DFT results

Calculations on NaMgBN2 (I-4m2) with PBEsol yield a hole eff. mass (directional harmonic avg.) of 1.425 m_0, a polycrystalline shear modulus in the Voigt-Reuss-Hill approximation of 16.29 GPa, a Hill-averaged Young's modulus of 45.41 GPa, an elastic stiffness constant C11 of 89.20 GPa and an elastic stiffness constant C12 of 67.40 GPa.

Calculations on TaCrC (P3m1) (+0.75% (11-20) biaxial strain) with PET-OMat-S (machine-learned potential) yield an energy relative to the unstrained structure of 2.008 meV/atom and a mean in-plane stress σ∥ (positive = tensile) of 3.425 GPa.

With r²SCAN, we obtain for C15 TaV2 (Fd-3m) (-2% uniaxial strain along [110]) an electronic density of states near the Fermi level (within about 0.2 eV) of 1.462 states/eV per atom, an energy relative to the unstrained structure of 0.935 meV/atom and a stress along the uniaxial loading direction (positive for tension) of -1.737 GPa.

Calculations on Rb2CaThTe4 (P2/m) with DD-r2SCANH+SOC yield a calculated electronic band gap of 2.41 eV.

Calculations on CsRbGa2O4 (I-4) with r²SCAN yield an average volume per atom of 17.1 Å3/atom.

With HSE06, we obtain for CaMg2S3 (Immm) a calculated electronic band gap of 4.14 eV.

With HSE06, we obtain for Ba2RhPd (R3m) (+2.25% uniaxial deformation along [1-100]) a lowest ω_opt(Γ) (< 0 if imaginary) of 45.64 cm-1.

With MGGAC, we obtain for FePtNi10 (C2/m) (-0.8% uniaxial deformation along [010]) an electronic density of states near the Fermi level (within about 0.4 eV) of 0.711 states/eV per atom, a spin polarisation near the Fermi level of -61.23 % and a maximum local spin moment of 3.264 μ_B.